Task: estimate the SCAN result for InAl$_{3}$B$_{2}$N$_{6}$ (P3m1) (at 10 GPa).
Answer: computed smallest direct gap 1.328 eV